formula	symmetry	system	theory	result
Cr₃(P₂O₇)₂	P-1	-	r²SCAN+U	volumetric mass density 3.54 g/cm³; decomposition energy ΔEd (compound minus competing phases) 6 meV per atom
TiV2C2	R-3m	-	r2SCAN meta-GGA	modulus of rigidity 140 GPa; E-modulus 351 GPa
Ti₅O₂	C2/c	(112) face	r2SCAN meta-GGA	E_surf 2.0 J/m²
MgPt₈	I4/mmm	(211) face	r2SCAN meta-GGA	E_surf 1.9 J/m²